[r²SCAN+rVV10] parallel-plate capacitor of wurtzite-type Ga₀.₆₇Sc₀.₃₃N(0001) with both Mo(110) plates grounded, 8 cation planes thick, ordered alloy with zigzag chains of the rarer cation, bcc Mo strained to fit the film, single domain, planes counted from the interface that the polarization points away from (remark: not checked against measurements; the electrode is strained by up to 5.2%; an interface reacted): mean cation Bader charge in cation plane 1 = 1.40 e, mean cation Bader charge in cation plane 2 = 1.69 e, mean cation Bader charge in cation plane 3 = 1.70 e, mean cation Bader charge in cation plane 4 = 1.70 e, mean cation Bader charge in cation plane 5 = 1.70 e, mean cation Bader charge in cation plane 6 = 1.69 e
[ωB97M-V//r²SCAN+rVV10] H2O2 adsorbed on hydroxylated bixbyite In2O3(111), with 3.4 bridging OH per nm², coverage 0.56 per nm², intact (remark: not checked against measurements): adsorption energy (negative if bound) = -1.39 eV
[r²SCAN ΔSCF on r²SCAN+rVV10 geometries] fluorinated anatase TiO₂(101) surface holding 5.2 bridging and 5.2 terminal F per nm², C atom (bonded to H, O and 2 C) of intact adsorbed iPrOH, coverage 0.86 per nm² (remark: not checked against measurements): core-level C 1s binding-energy shift (relative to C bonded to H, O and 2 C in gaseous iPrOH) = 0.59 eV, initial-state part of the C 1s shift (relative to C bonded to H, O and 2 C in gaseous iPrOH) = 1.95 eV, final-state (screening) part of the C 1s shift (relative to C bonded to H, O and 2 C in gaseous iPrOH) = -1.36 eV
[r²SCAN+rVV10] an antiparallel bilayer of MgCl2 on PtSe2 sliding from AbC AcB to AbC BaC stacking, sites lettered from the bottom, anions in capitals, strained to a common lattice (remark: not checked against measurements): lattice constant = 3.661 Å, biaxial strain of the PtSe2 layer = -0.70 %, biaxial strain of the MgCl2 layer = 1.35 %, change in the electrostatic potential step (vacuum above minus below) = -25.7 mV, switchable 2D polarization (half the magnitude of the change in the vertical dipole per area) = 0.114 pC/m, interlayer binding energy (in AbC BaC stacking) = 13.08 meV/Å²
[LAK ΔSCF on r²SCAN geometries] monoclinic HfO2(010) between TiN(001) electrodes, O atom (bonded to 2 Hf at 2.00 to 2.09 Å and 1 Ti at 2.02 Å; 2.7 Å from the defect's centre; 2.0 Å into the monoclinic HfO2(010) from the electrode's outer plane) at an O vacancy (2.2 Å into the monoclinic HfO2(010) from the electrode's outer plane) in a stack (remark: atoms' shifts narrowly missed their lab check; one small model of the interface; the stack has a lower, rebuilt form): core-level O 1s binding-energy shift (relative to the same atom without the defect) = -0.05 eV
[PBEsol ΔSCF on r²SCAN+rVV10 geometries] uncovered (0001) face of cobalt, Si atom (bonded to 3 H and N, and to 3 Co of the surface; one of 2 alike) of intact adsorbed trisilylamine, coverage 1.19 per nm² (remark: not checked against measurements; at best metastable, as a reacted form is lower): core-level Si 2p3/2 binding-energy shift (relative to Si bonded to 3 H and N in gaseous SiH3(NSi2H6), after adding the adsorbate-free surface's work function) = -1.59 eV
[r²SCAN molecular dynamics] fluorinated rutile GeO2(110), with 5.6 terminal F and 5.6 bridging F per nm², recoil ejection of GeF from the surface, kick along the outward normal to the group GeF as a whole with ligands that it shared with its neighbours, which has 4 Ge-O, 1 Ge-F and 1 F-Ge bonds to the surface and whose Ge lies 1.96 Å below the highest atom, 1.07 nm² cell at 0 K, one trajectory after a recoil of 18.0 eV: gain in potential energy (at 8.77 fs) = 2.47 eV, gain in potential energy (at 18.69 fs) = 4.49 eV, gain in potential energy (at 30.06 fs) = 7.34 eV, gain in potential energy (at 42.26 fs) = 9.45 eV, gain in potential energy (at 57.77 fs) = 10.76 eV, gain in potential energy (at 79.45 fs) = 12.46 eV
[r²SCAN on HSE06 geometries] rutile stannic oxide, Hg-on-Sn substitution, charge 0, spin 1, about D2h symmetry, nucleus: Sn with 6 O at 2.06 to 2.07 Å, 5.73 Å from the atom with the most spin, mean of 8 alike (remark: the isotropic part lacks core polarization): isotropic ¹¹⁹Sn hyperfine coupling a = 7.06 MHz, axial ¹¹⁹Sn hyperfine coupling b (A∥ = a + 2b) = -0.18 MHz
[DFT (r2SCAN)] amorphous indium gallium zinc oxide with an atomic ratio of In:Ga:Zn = 1:2:1, O atom (neighbours In at 2.11 Å (which has 5 O), Zn at 2.13 Å (5 O), In at 2.16 Å (5 O), In at 2.23 Å (6 O); 3.18 Å from the defect) at an O vacancy holding one H (charge 0; as H on metal; the missing O was bonded to 1 In, 2 Ga and 1 Zn; nearest metals Ga at 1.8 Å, In at 1.9 Å, Zn at 2.6 Å, Ga at 2.6 Å and In at 3.6 Å) (remark: a learned potential made the glass; this form is never the stable one in HSE06): net s spin on the atom (in its PAW sphere) = 0.003 electrons, net p spin on the atom (in its PAW sphere) = 0.051 electrons
[DFT (r2SCAN)] an Al vacancy near the interface of Si3N4 on the polar faces of Al0.25Ga0.75N, 1.4 Å into the Al0.25Ga0.75N from interface 2, the N face, (000-1), of Al0.25Ga0.75N against Si3N4, at a site bonded to 4 N (remark: one site in one model; includes a wider rearrangement of the stack; not converged with the cell's size; a broken-symmetry spin state; the same calculation in HSE06 missed its lab check): effective correlation energy U (charge -1) = -0.07 eV
[binary-encounter-Bethe (BEB) theory on G0W0 levels//ωB97X-D3(BJ)] gaseous BF2(OH2), name: aquadifluoroboron (remark: not checked against measurements): electron energy at the peak of the ionization cross section = 100 eV
[RPBE//rev-vdW-DF2] reaction Ni(tmeda)Cl2* → Ni(tmeda)Cl* + Cl* on Al/Ni-terminated NiAl(110) precovered with 3.0 CH3CH(CH2)CH3 per nm², 1.64 nm² cell, tmeda: tetramethylethylenediamine (remark: the barrier may be far too high, as the path may not begin at the reactant's lowest pose; may be bound too weakly, as this method favours another spin): energy of the transition state less that on the clean surface, both relative to the gas = 2.21 eV
[optB88-vdW//rev-vdW-DF2] Al(CH3)Cp adsorbed on Al/Ru-terminated RuAl(110) (remark: the same calculation in rev-vdW-DF2 missed its lab check; an adsorbate's ring lies on the surface, and has nearly left its metal; some starts fell apart, so it may be short-lived): formation energy (against Al(s), CH4(g) and H2(g)) = 3.70 eV
[HSE06 on r²SCAN geometries] amorphous indium gallium zinc oxide with an atomic ratio of In:Ga:Zn = 3:1:1, Zn atom (bonded to 5 O; 2.91 Å from the defect) at interstitial H (charge +1; as a hydroxyl; nearest metals In at 2.5 Å, Ga at 2.6 Å, Zn at 2.6 Å, In at 2.6 Å and In at 2.7 Å) (remark: such values missed their lab check; a learned potential made the glass; the sign means little, as η is near 1): quadrupole coupling C_Q of ⁶⁷Zn = 10.3 MHz
[ωB97M-V/SMD//B3LYP-D4] the second transition state in the aqueous cleavage of the Si-B bond of SiF3-BH3⁻ (a cluster model of boron-doped silicon) by OH⁻, 3 further explicit waters, etchant at 1 mol/L, associative path; at this point: H transfer (remark: continuum solvation is poor at so high a charge): Si-B Wiberg bond order (bond to the leaving group) = 0.62, intrinsic atomic orbital charge on the central Si = 1.80 e, intrinsic atomic orbital charge on the leaving B = -0.69 e
[hybrid DFT (HSE06)] hexagonal La2O3 in P-3m1, C on O's site, charge 0, spin 1, on the O site with 6 La at a mean 2.73 Å, about C2h symmetry, nucleus: O with 4 La at 2.34 to 2.44 Å, 5.07 Å from the atom with the most spin, mean of 4 alike: isotropic ¹⁷O hyperfine coupling a = -1.90 MHz, axial ¹⁷O hyperfine coupling b (A∥ = a + 2b) = -0.72 MHz, quadrupole coupling eQVzz/h of ¹⁷O = -0.49 MHz, field-gradient asymmetry η = 0.21, net spin on the atom (in its Voronoi cell) = 0.008 electrons, net p spin on the atom (in its PAW sphere) = 0.007 electrons
[harmonic transition-state theory on RPBE//rev-vdW-DF2] cleavage of AlHBr* into AlH* + Br* on a D0₂₃ ZrAl₃(110) slab terminated by Al: log10 of the forward rate constant in s⁻¹ (200 °C) = 10.6, log10 of the forward rate constant in s⁻¹ (300 °C) = 11.0, log10 of the forward rate constant in s⁻¹ (400 °C) = 11.3, log10 of the backward rate constant in s⁻¹ (300 °C, per site at unit coverages) = 10.3
[r²SCAN+rVV10//rev-vdW-DF2] the reaction Al(CH3)2Cl* → Al(CH3)2* + Cl* on Al-terminated γ-TiAl(110) precovered with 7.3 Br per nm², 1.37 nm² cell (remark: the same calculation in rev-vdW-DF2 missed its lab check on clean surfaces' barriers; the layer has a lower arrangement that the search missed; the surface itself rearranges; may include a further rebuilding of the surface; the slab's lower magnetic state isn't used; it binds differently on the clean surface): energy of the transition state less that on the clean surface, both relative to the gas = 0.56 eV
[LAK on r²SCAN geometries] amorphous indium gallium zinc oxide with an atomic ratio of In:Ga:Zn = 3:2:1, O atom (bonded to 1 In, 1 Ga and 1 Zn; 1.67 Å from the defect) at interstitial H (charge +1; as a hydroxyl; nearest metals Ga at 2.2 Å, Ga at 2.4 Å, Zn at 2.5 Å, In at 3.0 Å and In at 3.0 Å) (remark: such values missed their lab check; a learned potential made the glass): quadrupole coupling C_Q of ¹⁷O = -3.45 MHz
[DD-r²SCAN] HfO2 in Pca21, Sc on Hf's site, net spin 1 μB at charge 0 and 0 μB at charge -1 (remark: the same atoms are lower as another defect): mass-weighted displacement ΔQ between the charge states (0/-1) = 3.10 amu^½ Å, largest displacement of an atom between the charge states (0/-1) = 0.17 Å
[hybrid DFT (HSE06)] α-Al2O3 in R-3c, Ca on Al's site next to a vacancy of Al, charge -3, spin 1/2, about C1 symmetry, nucleus: O with 3 Al at 1.79 to 1.91 Å, 2.2 Å from the atom with the most spin: isotropic ¹⁷O hyperfine coupling a = -62.5 MHz, axial ¹⁷O hyperfine coupling b (A∥ = a + 2b) = -39.8 MHz, quadrupole coupling eQVzz/h of ¹⁷O = 5.84 MHz, field-gradient asymmetry η = 0.70, net spin on the atom (in its Voronoi cell) = 0.235 electrons, net s spin on the atom (in its PAW sphere) = 0.009 electrons
[DFT (r2SCAN)] aluminum nitride in P6₃mc, scandium on the aluminum sublattice at a threading screw dislocation with b = [0001], Burgers vector [0001], line along [0001], lowest core structure found, one defect per 10.0 Å of line (remark: this method missed its lab check in Si): binding energy to the dislocation (positive if they attract, Fermi level 1.18 eV above the valence band) = 2.50 eV, binding energy to the dislocation (positive if they attract, Fermi level 3.33 eV above the valence band) = 2.83 eV
[RPBE//rev-vdW-DF2] SiBrI3 adsorbed on Si-terminated Mo5Si3(110) (remark: the same calculation in rev-vdW-DF2 missed its lab check on binding energies): harmonic free energy of adsorption at 10 Pa (200 °C) = 0.73 eV, harmonic free energy of adsorption at 10 Pa (300 °C) = 1.00 eV, harmonic free energy of adsorption at 10 Pa (400 °C) = 1.28 eV
[HSE06 on r²SCAN geometries] a-GaZnO (Ga:Zn = 1:2), Ga atom (bonded to 4 O; 3.62 Å from the defect) at interstitial H (charge +1; as a hydroxyl; nearest metals Ga at 2.4 Å, Zn at 2.5 Å, Zn at 2.5 Å, Zn at 2.7 Å and Zn at 2.7 Å) (remark: such values missed their lab check; a learned potential made the glass; includes a lasting rearrangement of the glass): quadrupole coupling C_Q of ⁷¹Ga = -22.1 MHz
[RPBE//rev-vdW-DF2] Al(CH3)3 adsorbed on Mo(110) precovered with 6.2 O per nm², 1.12 nm² cell (remark: the same calculation in rev-vdW-DF2 missed its lab check on clean surfaces; an adsorbed state may be short-lived): adsorption energy (negative if bound) = 0.09 eV, change in adsorption energy from the clean surface (positive if weaker) = 0.66 eV
[DFT (PBEsol)] polar orthorhombic (Pca21) ZrO2 with Y on 6.25% of the cation sites and W on 3.12% of the cation sites, stress-free, one quasi-random Zr29Y2WO64 cell, lowest unconstrained path found for polarization reversal in 32 formula units (remark: not checked against measurements): switching barrier = 24.1 meV per formula unit
[G₀W₀@r²SCAN + r²SCAN+rVV10 relaxation energies] rhombohedral bismuth(III) telluride, Ni at an interstitial site (remark: a lower state may be missing; spin-orbit coupling matters here, and is left out; less sure for a partly filled d or f shell; a charge may not be stable; not converged with the cell's size; not checked against measurements): transition level above valence band (+1/0) = 0.50 eV
[ωB97M-V//r²SCAN+rVV10] HfF4(100), ligand transfer F* + AlCl(CH3)2 → CH3* + AlFCl(CH3), which hands CH3 to a top Hf atom (originally bonded to 6 F; already with 2 CH3 in place of as many F), 1.52 nm² cell (remark: r2SCAN+rVV10 missed its lab check on barriers; a lower path may exist; the barrier may be largely the molecule's release from another site): activation barrier (from the adsorbed state) = 2.13 eV, transition-state energy (relative to the separated reactants) = 0.53 eV
[ωB97M-V//ωB97X-D3(BJ)] the gas-phase dissociative electron attachment e⁻ + Ti(vinyl)(NMe2)3 → Ti(NMe2)3⁻ + C2H3 (remark: not checked against measurements; a ground state's spin is unsure): thermochemical threshold energy at 0 K = 3.05 eV
[RPBE-D3//r²SCAN+rVV10] MoF₆-adsorbed slab of hydroxylated β-Ga₂O₃(010) with 5.8 terminal OH and 5.8 bridging OH per nm², coverage 0.73 per nm², reacted: split into MoOF5 (with O from the surface, on Ga) and F (on Ga), 1 Mo-F bond opened (remark: not checked against measurements; other products may be lower): reactive adsorption energy from the gas (negative if exothermic) = -0.86 eV
[HSE06 on r²SCAN geometries] a-InGaO (In:Ga = 1:1), O atom (bonded to 1 In and 2 Ga; 2.58 Å from the defect) at interstitial H (charge -1; as H on metal; nearest metals In at 1.8 Å, In at 2.1 Å, Ga at 2.7 Å, In at 3.2 Å and Ga at 3.4 Å) (remark: such values missed their lab check; a learned potential made the glass; usually not the lowest form at this charge; includes a lasting rearrangement of the glass): quadrupole coupling C_Q of ¹⁷O = 3.77 MHz
[hybrid DFT (HSE06)] zinc(II) oxide, pair made of a S-on-O substitution and a vacant O site, net spin 0 μB at charge +2 and 1 μB at charge +1, in a metastable form at charge +1 (remark: one charge is never the lowest (negative U)): mass-weighted displacement ΔQ between the charge states (+2/+1) = 6.70 amu^½ Å, largest displacement of an atom between the charge states (+2/+1) = 0.45 Å